Simulation summary

[r2SCAN ΔSCF on r2SCAN+rVV10 geometries] bare Si(111) reconstructed 2×2 with adatoms and rest atoms, surface Si atom (bonded to H and 3 Si; 1.2 Å below the adsorbate-free surface's top heavy atom) beside reacted HF (split into F (on Si) and H (on Si)), surface coverage 0.65 nm⁻² (remark: the real surface's full reconstruction is left out; other products may be lower): binding energy E_b of the silicon 2p3/2 level with respect to the vacuum level of the surface without adsorbates (calibrated to one measured line) = 104.12 eV, XPS chemical shift of Si 2p3/2 from the substrate component = 0.04 eV, Si 2p3/2 XPS shift due to initial-state effects, measured from the substrate's own peak = -0.19 eV, screening component of the substrate-referenced silicon 2p3/2 binding-energy shift = 0.23 eV